H-covered GaP(001)-2×2, neutral O atom on P's site, one H on each dimer, 1.18 nm² cell by HSE06-D3(BJ)//r²SCAN+rVV10 (remark: r2SCAN+rVV10 missed its lab check; includes a rearrangement of the surface) → ΔE(9→3) for segregation between atomic layers (negative if favourable) -0.59 eV, seventh-layer segregation energy relative to the ninth atomic layer (negative if favorable) -0.03 eV
interstitial oxygen close to the interface of SiO2 with the (11-20) face of 4H-SiC, 0.8 Å from interface 1 in a-SiO2, bonded to 2 Si for q = +1 and to 2 Si for q = -2 by HSE06 (remark: one site in one model; its rebonding leaves an atom further out short of a bond; the defect moves or rebonds away from this site; its depth differs with its charge; this method missed its lab check) → C-13 isotropic hyperfine constant (A_iso) on the maximum-spin atom, charge state -1 96.1 MHz